With HSE06, we obtain for Ga3Co2 (P-3m1) an electronic density of states near the Fermi level (within about 0.4 eV) of 0.557 states/eV per atom, a Hill shear modulus of 68.97 GPa, an E_VRH of 180.7 GPa, a C11 of 259.2 GPa, a C12 of 116.6 GPa and a C13 of 86.49 GPa.
Calculations on a Sb-on-Se substitution (SbSe) (6-fold site) in Ge2Se3 (R-3m) (1 in 21) with LDA yield an electronic density of states near the Fermi level (within about 0.4 eV) of 0.423 states/eV per atom.
Calculations on a Zn-on-Tl substitution (ZnTl) in Fe3Tl2S4 (Ibam) (12.5% Zn) with SCAN+rVV10 yield an electronic density of states near the Fermi level (within about 0.4 eV) of 0.652 states/eV per atom.
Calculations on a Ti-on-Sc substitution (TiSc) in ScY4As5 (I4/m) (1 in 4) with r2SCAN yield an electronic density of states near the Fermi level (within about 0.4 eV) of 0.153 states/eV per atom.
With optPBE-vdW, we obtain for a neutral Ca self-interstitial (Ca_i) in Zn4Ag8Ca (C2/m) (26-atom cell) an electronic density of states near the Fermi level (within about 0.4 eV) of 0.330 states/eV per atom.
Calculations on CoMnV6 (P4/mmm) with r²SCAN+rVV10 yield an electronic density of states near the Fermi level (within about 0.4 eV) of 0.815 states/eV per atom.
Calculations on a neutral Ge vacancy defect (VGe) (site 3 of 4) in Sn7Ge4Si (P3m1) (36-atom cell) with HSEsol yield an electronic density of states near the Fermi level (within about 0.4 eV) of 0.188 states/eV per atom.
Calculations on a N-on-O substitution (NO) in eta-Ni2Ti4O (1 in 4) with PBEsol yield an electronic density of states near the Fermi level (within about 0.4 eV) of 1.084 states/eV per atom, a net magnetic moment of the simulation cell (spin only) of 0.000 Bohr magnetons and a maximum atom-resolved spin moment of 0.000 Bohr magnetons.
With PBEsol, we obtain for a neutral Ge vacancy in W2Mo2GeSi7 (P4mm) (48-atom cell) an electronic density of states near the Fermi level (within about 0.4 eV) of 0.254 states/eV per atom.
Calculations on Al6Au3Sr2 (P31m) with HSE12s yield an electronic density of states near the Fermi level (within about 0.4 eV) of 0.353 states/eV per atom.
Calculations on a Cd-on-Au substitution (CdAu) in AuAg3Se2 (R32) (1 in 4) with PBEsol yield an electronic density of states near the Fermi level (within about 0.4 eV) of 0.158 states/eV per atom.
With HSE12, we obtain for MgBaGe (P4/nmm) an electronic density of states near the Fermi level (within about 0.4 eV) of 0.067 states/eV per atom.
With r2SCAN, we obtain for Ti2NbHfO8 (Immm) an electronic density of states near the Fermi level (within about 0.4 eV) of 0.286 states/eV per atom, a spin polarization P close to the Fermi level of 63.20 % and a maximum atom-resolved spin moment of 0.299 Bohr magnetons.
Calculations on VTiGe (Pnma) with PBEsol yield an electronic density of states near the Fermi level (within about 0.4 eV) of 0.663 states/eV per atom.
Calculations on a Sn-on-Si substitution (SnSi) in WHfSi (Pnma) (1 in 8) with HSE06 yield an electronic density of states near the Fermi level (within about 0.4 eV) of 0.315 states/eV per atom.
With HSE06, we obtain for NbCo (P21/m) an electronic density of states near the Fermi level (within about 0.4 eV) of 0.434 states/eV per atom.
Calculations on C substituting for N (site 4 of 4) in Ta3W4N7 (P-6m2) (4.76% C) with r2SCAN yield an electronic density of states near the Fermi level (within about 0.4 eV) of 0.384 states/eV per atom.
With HISS, we obtain for Ag substituting for Ni (5-fold site) in La2PtNi3As4 (C222) (1 in 9) an electronic density of states near the Fermi level (within about 0.4 eV) of 0.286 states/eV per atom.
With rev-vdW-DF2, we obtain for ScHf3Zn8 (P3m1) an electronic density of states near the Fermi level (within about 0.4 eV) of 0.880 states/eV per atom.
Calculations on Na substituting for Ca (next to 6 Ga and 2 Ni) in Ca3NiGa3 (P-1) (1 in 12) with r2SCAN yield an electronic density of states near the Fermi level (within about 0.4 eV) of 0.600 states/eV per atom.
With r2SCAN, we obtain for Cd substituting for In in Pd2InGa (P63/mmc) (1 in 8) an electronic density of states near the Fermi level (within about 0.4 eV) of 0.301 states/eV per atom.
Calculations on Ta2NbB6 (P-31m) with PBEsol yield an electronic density of states near the Fermi level (within about 0.4 eV) of 0.315 states/eV per atom.
With PBEsol, we obtain for an In-on-Nb substitution (InNb) (5-fold site) in Nb5Ba2O9 (P4/mmm) (1 in 10) an electronic density of states near the Fermi level (within about 0.4 eV) of 0.220 states/eV per atom.
With optB88-vdW, we obtain for ordered PtSe1.8Te0.2 (P3m1) an electronic density of states near the Fermi level (within about 0.4 eV) of 0.280 states/eV per atom.
Calculations on a Lu-on-U substitution (LuU) in FeUC2 (P4/nmm) (1 in 8) with v2-sregTM yield an electronic density of states near the Fermi level (within about 0.4 eV) of 1.000 states/eV per atom.
With HSE06, we obtain for a Cd-on-Mg substitution (CdMg) in Sn3Mg4Ca (P4/mmm) (6.25% Cd) an electronic density of states near the Fermi level (within about 0.4 eV) of 0.170 states/eV per atom.
Calculations on a Ba-on-Sr substitution (BaSr) (site 2 of 2) in BiSr3O6 (R-3) (8.33% Ba) with optPBE-vdW yield an electronic density of states near the Fermi level (within about 0.4 eV) of 1.132 states/eV per atom.
With r²SCAN+SOC, we obtain for Hf substituting for Ti in TiNiAl5 (R3m) (1 in 4) an electronic density of states near the Fermi level (within about 0.4 eV) of 0.481 states/eV per atom.
With MS-PBEl, we obtain for In substituting for Pd (site 3 of 3) in La2Pd4GaAs3 (C222) (1 in 12) an electronic density of states near the Fermi level (within about 0.4 eV) of 0.412 states/eV per atom.
With PBEsol, we obtain for PbIn9Zr4Mg2 (Cm) (close pair) an electronic density of states near the Fermi level (within about 0.4 eV) of 0.489 states/eV per atom and a pair interaction energy E_int (negative values indicate attraction) of -0.035 eV.
With HSE06, we obtain for an I-on-S substitution (IS) (site 1 of 2) in Sn4AsSeS2 (P2/m) (1 in 8) an electronic density of states near the Fermi level (within about 0.4 eV) of 0.256 states/eV per atom.
Calculations on a neutral O vacancy defect (VO) in cubic quadruple perovskite Mn7LaO12 (40-atom cell) with BEEF-vdW yield an electronic density of states near the Fermi level (within about 0.4 eV) of 0.251 states/eV per atom, a spin polarization P close to the Fermi level of 45.08 %, a net magnetic moment of the simulation cell (spin only) of 56 Bohr magnetons and a maximum atom-resolved spin moment of 4.173 Bohr magnetons.